Relaxed structures from a DFT study of an ordered alloy with Ge on 1 of 8 Ga sites in GaN (P63mc); wurtzite structure, neutral Ga7GeN8 cell of symmetry P3m1, in tension along [0001]

They can include metastable forms, forms that only their symmetry keeps from distorting, and reference structures, such as a clean host or a free molecule. Many lattices were held, and may come from another functional.

The crystal with its guest (Ga7GeN8, net moment 0.9 μB), relaxed in r2SCAN with the lattice free:
{"group": "P3m1", "cell": {"a": 6.429, "c": 5.306}, "sites": [["Ga", "1c", "2/3", "1/3", 0.5003], ["Ga", "3d", 0.1717, 0.3435, 0.4958], ["Ga", "3d", 0.5007, 0.0014, 0.0019], ["Ge", "1a", 0, 0, 0.9079], ["N", "1a", 0, 0, 0.5146], ["N", "1c", "2/3", "1/3", 0.8734], ["N", "3d", 0.1762, 0.3524, 0.871], ["N", "3d", 0.5014, 0.0027, 0.3712]]}

The crystal with its guest (Ga7GeN8), relaxed in r2SCAN with the lattice free:
{"group": "P3m1", "cell": {"a": 6.412, "c": 5.245}, "sites": [["Ga", "1a", 0, 0, 0.4983], ["Ga", "3d", 0.3315, 0.1657, 0.9975], ["Ga", "3d", 0.5015, 0.003, 0.5012], ["Ge", "1b", "1/3", "2/3", 0.0009], ["N", "1a", 0, 0, 0.1233], ["N", "1b", "1/3", "2/3", 0.6286], ["N", "3d", 0.0037, 0.5018, 0.1223], ["N", "3d", 0.3323, 0.1662, 0.6233]]}

The crystal with its guest (Ga7GeN8), relaxed in r2SCAN with its tensile strain held at 1% and its other strains free:
{"group": "P3m1", "cell": {"a": 6.397, "c": 5.298}, "sites": [["Ga", "1a", 0, 0, 0.4977], ["Ga", "3d", 0.3313, 0.1656, 0.9966], ["Ga", "3d", 0.5015, 0.003, 0.5005], ["Ge", "1b", "1/3", "2/3", 0.9995], ["N", "1a", 0, 0, 0.1245], ["N", "1b", "1/3", "2/3", 0.6282], ["N", "3d", 0.0038, 0.5019, 0.1231], ["N", "3d", 0.3323, 0.1661, 0.6245]]}

The crystal with its guest (Ga7GeN8), relaxed in r2SCAN with its tensile strain held at 2.5% and its other strains free:
{"group": "P3m1", "cell": {"a": 6.375, "c": 5.376}, "sites": [["Ga", "1a", 0, 0, 0.4964], ["Ga", "3d", 0.331, 0.1655, 0.9951], ["Ga", "3d", 0.5014, 0.0028, 0.5001], ["Ge", "1b", "1/3", "2/3", 0.9988], ["N", "1a", 0, 0, 0.1255], ["N", "1b", "1/3", "2/3", 0.6283], ["N", "3d", 0.0036, 0.5018, 0.1243], ["N", "3d", 0.3321, 0.1661, 0.6256]]}

The crystal with its guest (Ga7GeN8), relaxed in r2SCAN with its tensile strain held at 5% and its other strains free:
{"group": "P3m1", "cell": {"a": 6.344, "c": 5.507}, "sites": [["Ga", "1a", 0, 0, 0.4963], ["Ga", "3d", 0.3305, 0.1652, 0.9938], ["Ga", "3d", 0.5014, 0.0028, 0.4994], ["Ge", "1b", "1/3", "2/3", 0.9972], ["N", "1a", 0, 0, 0.1276], ["N", "1b", "1/3", "2/3", 0.6261], ["N", "3d", 0.0039, 0.5019, 0.125], ["N", "3d", 0.3322, 0.1661, 0.6274]]}

The crystal with its guest (Ga7GeN8), relaxed in r2SCAN with its tensile strain held at 7.5% and its other strains free:
{"group": "P3m1", "cell": {"a": 6.319, "c": 5.639}, "sites": [["Ga", "1c", "2/3", "1/3", 0.5043], ["Ga", "3d", 0.1678, 0.3356, 0.5004], ["Ga", "3d", 0.5016, 0.0032, 0.007], ["Ge", "1a", 0, 0, 0.0016], ["N", "1a", 0, 0, 0.3761], ["N", "1c", "2/3", "1/3", 0.8722], ["N", "3d", 0.1647, 0.3295, 0.8748], ["N", "3d", 0.5005, 0.0011, 0.3717]]}

The crystal with its guest (Ga7GeN8), relaxed in r2SCAN with its tensile strain held at 10% and its other strains free:
{"group": "P3m1", "cell": {"a": 6.298, "c": 5.77}, "sites": [["Ga", "1a", 0, 0, 0.497], ["Ga", "3d", 0.0022, 0.5011, 0.501], ["Ga", "3d", 0.1649, 0.3299, 0.9925], ["Ge", "1c", "2/3", "1/3", 0.0006], ["N", "1a", 0, 0, 0.128], ["N", "1c", "2/3", "1/3", 0.6192], ["N", "3d", 0.1661, 0.3322, 0.6286], ["N", "3d", 0.5019, 0.0037, 0.1243]]}

The crystal with its guest (Ga7GeN8), relaxed in r2SCAN with its tensile strain held at 12.5% and its other strains free:
{"group": "P3m1", "cell": {"a": 6.287, "c": 5.901}, "sites": [["Ga", "1a", 0, 0, 0.5004], ["Ga", "3d", 0.3297, 0.1648, 0.0066], ["Ga", "3d", 0.5012, 0.0024, 0.4963], ["Ge", "1b", "1/3", "2/3", 0.9955], ["N", "1a", 0, 0, 0.8744], ["N", "1b", "1/3", "2/3", 0.3899], ["N", "3d", 0.0033, 0.5016, 0.8777], ["N", "3d", 0.3323, 0.1662, 0.3714]]}

The crystal with its guest (Ga7GeN8), relaxed in r2SCAN with its tensile strain held at 15% and its other strains free:
{"group": "P3m1", "cell": {"a": 6.288, "c": 6.032}, "sites": [["Ga", "1a", 0, 0, 0.5218], ["Ga", "3d", 0.331, 0.1655, 0.997], ["Ga", "3d", 0.502, 0.0041, 0.5022], ["Ge", "1b", "1/3", "2/3", 0.0182], ["N", "1a", 0, 0, 0.1128], ["N", "1b", "1/3", "2/3", 0.5748], ["N", "3d", 0.3354, 0.1677, 0.6284], ["N", "3d", 0.5001, 0.0002, 0.1246]]}

The crystal with its guest (Ga7GeN8), relaxed in r2SCAN with its tensile strain held at 13.13% and its other strains free:
{"group": "P3m1", "cell": {"a": 6.286, "c": 5.934}, "sites": [["Ga", "1a", 0, 0, 0.5064], ["Ga", "3d", 0.3303, 0.1651, 0.9946], ["Ga", "3d", 0.5016, 0.0033, 0.5019], ["Ge", "1b", "1/3", "2/3", 0.0104], ["N", "1a", 0, 0, 0.1227], ["N", "1b", "1/3", "2/3", 0.5939], ["N", "3d", 0.0013, 0.5007, 0.1248], ["N", "3d", 0.3334, 0.1667, 0.6289]]}

The crystal with its guest (Ga7GeN8), relaxed in r2SCAN with its tensile strain held at 14.37% and its other strains free:
{"group": "P3m1", "cell": {"a": 6.284, "c": 5.999}, "sites": [["Ga", "1b", "1/3", "2/3", 0.512], ["Ga", "3d", 0.1682, 0.3363, 0.9959], ["Ga", "3d", 0.3294, 0.1647, 0.5023], ["Ge", "1c", "2/3", "1/3", 0.0145], ["N", "1b", "1/3", "2/3", 0.12], ["N", "1c", "2/3", "1/3", 0.5832], ["N", "3d", 0.1663, 0.3326, 0.6288], ["N", "3d", 0.3338, 0.1669, 0.1245]]}

The crystal with its guest (Ga7GeN8), relaxed in r2SCAN with its tensile strain held at 13.75% and its other strains free:
{"group": "P3m1", "cell": {"a": 6.285, "c": 5.966}, "sites": [["Ga", "1b", "1/3", "2/3", 0.5083], ["Ga", "3d", 0.1682, 0.3363, 0.995], ["Ga", "3d", 0.3296, 0.1648, 0.5021], ["Ge", "1c", "2/3", "1/3", 0.0139], ["N", "1b", "1/3", "2/3", 0.1214], ["N", "1c", "2/3", "1/3", 0.5862], ["N", "3d", 0.1666, 0.3331, 0.6292], ["N", "3d", 0.3339, 0.1669, 0.1251]]}

The crystal with its guest (Ga7GeN8), relaxed in r2SCAN with its tensile strain held at 11.25% and its other strains free:
{"group": "P3m1", "cell": {"a": 6.289, "c": 5.835}, "sites": [["Ga", "1a", 0, 0, 0.4979], ["Ga", "3d", 0.0021, 0.501, 0.5018], ["Ga", "3d", 0.1649, 0.3297, 0.9926], ["Ge", "1c", "2/3", "1/3", 0.002], ["N", "1a", 0, 0, 0.1275], ["N", "1c", "2/3", "1/3", 0.6156], ["N", "3d", 0.1662, 0.3323, 0.6289], ["N", "3d", 0.5018, 0.0035, 0.1237]]}

The crystal with its guest (Ga7GeN8), relaxed in r2SCAN with its tensile strain held at 11.87% and its other strains free:
{"group": "P3m1", "cell": {"a": 6.289, "c": 5.868}, "sites": [["Ga", "1a", 0, 0, 0.4993], ["Ga", "3d", 0.0023, 0.5012, 0.5028], ["Ga", "3d", 0.1649, 0.3298, 0.9933], ["Ge", "1c", "2/3", "1/3", 0.0039], ["N", "1a", 0, 0, 0.126], ["N", "1c", "2/3", "1/3", 0.6106], ["N", "3d", 0.1662, 0.3324, 0.6287], ["N", "3d", 0.5016, 0.0031, 0.1233]]}

The crystal with its guest (Ga7GeN8), relaxed in PBEsol with the lattice free:
{"group": "P3m1", "cell": {"a": 6.407, "c": 5.24}, "sites": [["Ga", "1a", 0, 0, 0.4981], ["Ga", "3d", 0.3315, 0.1658, 0.9972], ["Ga", "3d", 0.5014, 0.0028, 0.5013], ["Ge", "1b", "1/3", "2/3", 0.0013], ["N", "1a", 0, 0, 0.1231], ["N", "1b", "1/3", "2/3", 0.6297], ["N", "3d", 0.0042, 0.5021, 0.1222], ["N", "3d", 0.3323, 0.1662, 0.6232]]}

The crystal with its guest (Ga7GeN8), relaxed in PBEsol with its tensile strain held at 1% and its other strains free:
{"group": "P3m1", "cell": {"a": 6.391, "c": 5.293}, "sites": [["Ga", "1a", 0, 0, 0.4975], ["Ga", "3d", 0.3313, 0.1656, 0.9963], ["Ga", "3d", 0.5014, 0.0029, 0.5005], ["Ge", "1b", "1/3", "2/3", 0.9999], ["N", "1a", 0, 0, 0.1244], ["N", "1b", "1/3", "2/3", 0.6295], ["N", "3d", 0.0042, 0.5021, 0.1231], ["N", "3d", 0.3322, 0.1661, 0.6243]]}

The crystal with its guest (Ga7GeN8), relaxed in PBEsol with its tensile strain held at 2.5% and its other strains free:
{"group": "P3m1", "cell": {"a": 6.369, "c": 5.371}, "sites": [["Ga", "1a", 0, 0, 0.4967], ["Ga", "3d", 0.0028, 0.5014, 0.4997], ["Ga", "3d", 0.1655, 0.3309, 0.9951], ["Ge", "1c", "2/3", "1/3", 0.9985], ["N", "1a", 0, 0, 0.1259], ["N", "1c", "2/3", "1/3", 0.6294], ["N", "3d", 0.1661, 0.3322, 0.6257], ["N", "3d", 0.5021, 0.0041, 0.1241]]}

The crystal with its guest (Ga7GeN8), relaxed in PBEsol with its tensile strain held at 5% and its other strains free:
{"group": "P3m1", "cell": {"a": 6.337, "c": 5.502}, "sites": [["Ga", "1a", 0, 0, 0.4956], ["Ga", "3d", 0.0026, 0.5013, 0.4991], ["Ga", "3d", 0.1653, 0.3306, 0.9933], ["Ge", "1c", "2/3", "1/3", 0.9975], ["N", "1a", 0, 0, 0.1276], ["N", "1c", "2/3", "1/3", 0.6285], ["N", "3d", 0.1661, 0.3322, 0.6274], ["N", "3d", 0.502, 0.004, 0.1252]]}

The crystal with its guest (Ga7GeN8), relaxed in PBEsol with its tensile strain held at 7.5% and its other strains free:
{"group": "P3m1", "cell": {"a": 6.311, "c": 5.633}, "sites": [["Ga", "1a", 0, 0, 0.4946], ["Ga", "3d", 0.3304, 0.1652, 0.9921], ["Ga", "3d", 0.5011, 0.0022, 0.4994], ["Ge", "1b", "1/3", "2/3", 0.998], ["N", "1a", 0, 0, 0.1278], ["N", "1b", "1/3", "2/3", 0.6276], ["N", "3d", 0.0041, 0.502, 0.1255], ["N", "3d", 0.332, 0.166, 0.6283]]}

The crystal with its guest (Ga7GeN8), relaxed in PBEsol with its tensile strain held at 10% and its other strains free:
{"group": "P3m1", "cell": {"a": 6.291, "c": 5.764}, "sites": [["Ga", "1a", 0, 0, 0.5049], ["Ga", "3d", 0.3299, 0.165, 0.0082], ["Ga", "3d", 0.5008, 0.0017, 0.4991], ["Ge", "1b", "1/3", "2/3", 0.0004], ["N", "1a", 0, 0, 0.8725], ["N", "1b", "1/3", "2/3", 0.3745], ["N", "3d", 0.0044, 0.5022, 0.8757], ["N", "3d", 0.3321, 0.1661, 0.3715]]}

The crystal with its guest (Ga7GeN8), relaxed in PBEsol with its tensile strain held at 12.5% and its other strains free:
{"group": "P3m1", "cell": {"a": 6.281, "c": 5.895}, "sites": [["Ga", "1c", "2/3", "1/3", 0.5022], ["Ga", "3d", 0.1674, 0.3348, 0.4961], ["Ga", "3d", 0.502, 0.0039, 0.0076], ["Ge", "1a", 0, 0, 0.9982], ["N", "1a", 0, 0, 0.3786], ["N", "1c", "2/3", "1/3", 0.8732], ["N", "3d", 0.1644, 0.3288, 0.8788], ["N", "3d", 0.5006, 0.0011, 0.3721]]}

The crystal with its guest (Ga7GeN8), relaxed in PBEsol with its tensile strain held at 15% and its other strains free:
{"group": "P3m1", "cell": {"a": 6.277, "c": 6.026}, "sites": [["Ga", "1c", "2/3", "1/3", 0.499], ["Ga", "3d", 0.1676, 0.3351, 0.4913], ["Ga", "3d", 0.5021, 0.0041, 0.0059], ["Ge", "1a", 0, 0, 0.9958], ["N", "1a", 0, 0, 0.384], ["N", "1c", "2/3", "1/3", 0.8764], ["N", "3d", 0.1644, 0.3288, 0.8835], ["N", "3d", 0.5007, 0.0015, 0.3729]]}

The crystal with its guest (Ga7GeN8), relaxed in PBEsol with its tensile strain held at 17.5% and its other strains free:
{"group": "P3m1", "cell": {"a": 6.292, "c": 6.157}, "sites": [["Ga", "1b", "1/3", "2/3", 0.4912], ["Ga", "3d", 0.1697, 0.3394, 0.996], ["Ga", "3d", 0.3341, 0.1671, 0.5332], ["Ge", "1c", "2/3", "1/3", 0.9912], ["N", "1b", "1/3", "2/3", 0.1223], ["N", "1c", "2/3", "1/3", 0.6525], ["N", "3d", 0.17, 0.34, 0.6235], ["N", "3d", 0.3415, 0.1707, 0.0895]]}

The crystal with its guest (Ga7GeN8), relaxed in PBEsol with its tensile strain held at 16.25% and its other strains free:
{"group": "P3m1", "cell": {"a": 6.281, "c": 6.092}, "sites": [["Ga", "1c", "2/3", "1/3", 0.4959], ["Ga", "3d", 0.1677, 0.3354, 0.4875], ["Ga", "3d", 0.5022, 0.0043, 0.0043], ["Ge", "1a", 0, 0, 0.9948], ["N", "1a", 0, 0, 0.3876], ["N", "1c", "2/3", "1/3", 0.8791], ["N", "3d", 0.1644, 0.3288, 0.8875], ["N", "3d", 0.5008, 0.0016, 0.3736]]}

The crystal with its guest (Ga7GeN8), relaxed in PBEsol with its tensile strain held at 14.22% and its other strains free:
{"group": "P3m1", "cell": {"a": 6.278, "c": 5.985}, "sites": [["Ga", "1c", "2/3", "1/3", 0.5005], ["Ga", "3d", 0.1675, 0.3351, 0.4926], ["Ga", "3d", 0.502, 0.0039, 0.0063], ["Ge", "1a", 0, 0, 0.9967], ["N", "1a", 0, 0, 0.3825], ["N", "1c", "2/3", "1/3", 0.8762], ["N", "3d", 0.1644, 0.3288, 0.8821], ["N", "3d", 0.5008, 0.0015, 0.3725]]}

The crystal with its guest (Ga7GeN8), relaxed in PBEsol with its tensile strain held at 15% and its other strains free:
{"group": "P3m1", "cell": {"a": 6.28, "c": 6.026}, "sites": [["Ga", "1a", 0, 0, 0.4926], ["Ga", "3d", 0.0004, 0.5002, 0.5174], ["Ga", "3d", 0.3283, 0.1641, 0.9929], ["Ge", "1b", "1/3", "2/3", 0.9967], ["N", "1a", 0, 0, 0.1247], ["N", "1b", "1/3", "2/3", 0.6428], ["N", "3d", 0.0069, 0.5034, 0.1063], ["N", "3d", 0.3296, 0.1648, 0.6258]]}

The crystal with its guest (Ga7GeN8), relaxed in PBEsol with its tensile strain held at 14.61% and its other strains free:
{"group": "P3m1", "cell": {"a": 6.277, "c": 6.006}, "sites": [["Ga", "1b", "1/3", "2/3", 0.5009], ["Ga", "3d", 0.1687, 0.3375, 0.9938], ["Ga", "3d", 0.3316, 0.1658, 0.5081], ["Ge", "1c", "2/3", "1/3", 0.0037], ["N", "1b", "1/3", "2/3", 0.124], ["N", "1c", "2/3", "1/3", 0.6169], ["N", "3d", 0.1674, 0.3347, 0.6274], ["N", "3d", 0.3378, 0.1689, 0.1169]]}

The crystal with its guest (Ga7GeN8), relaxed in PBEsol with its tensile strain held at 14.61% and its other strains free:
{"group": "P3m1", "cell": {"a": 6.278, "c": 6.006}, "sites": [["Ga", "1c", "2/3", "1/3", 0.5053], ["Ga", "3d", 0.1665, 0.333, 0.4862], ["Ga", "3d", 0.5023, 0.0046, 0.0073], ["Ge", "1a", 0, 0, 0.0021], ["N", "1a", 0, 0, 0.3606], ["N", "1c", "2/3", "1/3", 0.876], ["N", "3d", 0.1634, 0.3268, 0.8899], ["N", "3d", 0.5014, 0.0029, 0.374]]}

The crystal with its guest (Ga7GeN8), relaxed in PBEsol with its tensile strain held at 13.88% and its other strains free:
{"group": "P3m1", "cell": {"a": 6.277, "c": 5.968}, "sites": [["Ga", "1c", "2/3", "1/3", 0.5005], ["Ga", "3d", 0.1675, 0.335, 0.4934], ["Ga", "3d", 0.502, 0.004, 0.0067], ["Ge", "1a", 0, 0, 0.9971], ["N", "1a", 0, 0, 0.3815], ["N", "1c", "2/3", "1/3", 0.8752], ["N", "3d", 0.1644, 0.3288, 0.8815], ["N", "3d", 0.5007, 0.0014, 0.3723]]}

The crystal with its guest (Ga7GeN8), relaxed in PBEsol with its tensile strain held at 14.22% and its other strains free:
{"group": "P3m1", "cell": {"a": 6.278, "c": 5.985}, "sites": [["Ga", "1c", "2/3", "1/3", 0.5052], ["Ga", "3d", 0.1667, 0.3334, 0.4882], ["Ga", "3d", 0.5023, 0.0045, 0.0071], ["Ge", "1a", 0, 0, 0.0013], ["N", "1a", 0, 0, 0.3645], ["N", "1c", "2/3", "1/3", 0.875], ["N", "3d", 0.1636, 0.3271, 0.8876], ["N", "3d", 0.5013, 0.0026, 0.3738]]}

The crystal with its guest (Ga7GeN8), relaxed in PBEsol with its tensile strain held at 13.49% and its other strains free:
{"group": "P3m1", "cell": {"a": 6.278, "c": 5.947}, "sites": [["Ga", "1c", "2/3", "1/3", 0.5025], ["Ga", "3d", 0.1672, 0.3343, 0.4928], ["Ga", "3d", 0.502, 0.004, 0.0073], ["Ge", "1a", 0, 0, 0.9991], ["N", "1a", 0, 0, 0.3742], ["N", "1c", "2/3", "1/3", 0.8751], ["N", "3d", 0.1641, 0.3281, 0.8823], ["N", "3d", 0.5008, 0.0016, 0.3726]]}

The crystal with its guest (Ga7GeN8), relaxed in RPBE with the lattice free:
{"group": "P3m1", "cell": {"a": 6.531, "c": 5.339}, "sites": [["Ga", "1c", "2/3", "1/3", 0.5023], ["Ga", "3d", 0.168, 0.336, 0.4982], ["Ga", "3d", 0.5011, 0.0021, 0.0028], ["Ge", "1a", 0, 0, 0.9981], ["N", "1a", 0, 0, 0.3699], ["N", "1c", "2/3", "1/3", 0.8774], ["N", "3d", 0.1646, 0.3293, 0.8779], ["N", "3d", 0.5005, 0.001, 0.3772]]}

The crystal with its guest (Ga7GeN8), relaxed in RPBE with its tensile strain held at 1% and its other strains free:
{"group": "P3m1", "cell": {"a": 6.517, "c": 5.392}, "sites": [["Ga", "1a", 0, 0, 0.4973], ["Ga", "3d", 0.331, 0.1655, 0.9964], ["Ga", "3d", 0.5013, 0.0026, 0.5013], ["Ge", "1b", "1/3", "2/3", 0.0007], ["N", "1a", 0, 0, 0.1237], ["N", "1b", "1/3", "2/3", 0.6299], ["N", "3d", 0.0042, 0.5021, 0.1228], ["N", "3d", 0.3323, 0.1662, 0.6237]]}

The crystal with its guest (Ga7GeN8), relaxed in RPBE with its tensile strain held at 2.5% and its other strains free:
{"group": "P3m1", "cell": {"a": 6.497, "c": 5.472}, "sites": [["Ga", "1c", "2/3", "1/3", 0.5034], ["Ga", "3d", 0.1679, 0.3358, 0.4993], ["Ga", "3d", 0.5013, 0.0026, 0.0047], ["Ge", "1a", 0, 0, 0.0002], ["N", "1a", 0, 0, 0.37], ["N", "1c", "2/3", "1/3", 0.8753], ["N", "3d", 0.1646, 0.3292, 0.8764], ["N", "3d", 0.5005, 0.001, 0.3753]]}

The crystal with its guest (Ga7GeN8), relaxed in RPBE with its tensile strain held at 5% and its other strains free:
{"group": "P3m1", "cell": {"a": 6.468, "c": 5.606}, "sites": [["Ga", "1c", "2/3", "1/3", 0.5042], ["Ga", "3d", 0.1677, 0.3354, 0.4993], ["Ga", "3d", 0.5015, 0.0029, 0.0062], ["Ge", "1a", 0, 0, 0.001], ["N", "1a", 0, 0, 0.3708], ["N", "1c", "2/3", "1/3", 0.8741], ["N", "3d", 0.1645, 0.329, 0.8758], ["N", "3d", 0.5005, 0.0011, 0.374]]}

The crystal with its guest (Ga7GeN8), relaxed in RPBE with its tensile strain held at 7.5% and its other strains free:
{"group": "P3m1", "cell": {"a": 6.444, "c": 5.739}, "sites": [["Ga", "1a", 0, 0, 0.4957], ["Ga", "3d", 0.3301, 0.165, 0.9931], ["Ga", "3d", 0.5008, 0.0016, 0.5017], ["Ge", "1b", "1/3", "2/3", 0.9998], ["N", "1a", 0, 0, 0.1259], ["N", "1b", "1/3", "2/3", 0.6276], ["N", "3d", 0.0046, 0.5023, 0.1236], ["N", "3d", 0.3322, 0.1661, 0.6265]]}

The crystal with its guest (Ga7GeN8), relaxed in RPBE with its tensile strain held at 10% and its other strains free:
{"group": "P3m1", "cell": {"a": 6.426, "c": 5.873}, "sites": [["Ga", "1a", 0, 0, 0.497], ["Ga", "3d", 0.3298, 0.1649, 0.9935], ["Ga", "3d", 0.5006, 0.0013, 0.5041], ["Ge", "1b", "1/3", "2/3", 0.0013], ["N", "1a", 0, 0, 0.1249], ["N", "1b", "1/3", "2/3", 0.6242], ["N", "3d", 0.005, 0.5025, 0.1216], ["N", "3d", 0.3321, 0.1661, 0.6263]]}

The crystal with its guest (Ga7GeN8), relaxed in RPBE with its tensile strain held at 15% and its other strains free:
{"group": "P3m1", "cell": {"a": 6.418, "c": 6.14}, "sites": [["Ga", "1a", 0, 0, 0.4931], ["Ga", "3d", 0.329, 0.1645, 0.0015], ["Ga", "3d", 0.5009, 0.0017, 0.4859], ["Ge", "1b", "1/3", "2/3", 0.9952], ["N", "1a", 0, 0, 0.8811], ["N", "1b", "1/3", "2/3", 0.3883], ["N", "3d", 0.0052, 0.5026, 0.8891], ["N", "3d", 0.3322, 0.1661, 0.3762]]}

The crystal with its guest (Ga7GeN8), relaxed in RPBE with its tensile strain held at 13.75% and its other strains free:
{"group": "P3m1", "cell": {"a": 6.417, "c": 6.073}, "sites": [["Ga", "1a", 0, 0, 0.5026], ["Ga", "3d", 0.3295, 0.1647, 0.9965], ["Ga", "3d", 0.5007, 0.0015, 0.5111], ["Ge", "1b", "1/3", "2/3", 0.0043], ["N", "1a", 0, 0, 0.1205], ["N", "1b", "1/3", "2/3", 0.6156], ["N", "3d", 0.0051, 0.5026, 0.1148], ["N", "3d", 0.3319, 0.166, 0.6246]]}

The crystal with its guest (Ga7GeN8), relaxed in RPBE with its tensile strain held at 12.5% and its other strains free:
{"group": "P3m1", "cell": {"a": 6.418, "c": 6.006}, "sites": [["Ga", "1a", 0, 0, 0.501], ["Ga", "3d", 0.3295, 0.1647, 0.995], ["Ga", "3d", 0.5006, 0.0012, 0.5086], ["Ge", "1b", "1/3", "2/3", 0.0025], ["N", "1a", 0, 0, 0.1218], ["N", "1b", "1/3", "2/3", 0.6214], ["N", "3d", 0.0053, 0.5026, 0.1167], ["N", "3d", 0.3321, 0.1661, 0.6253]]}
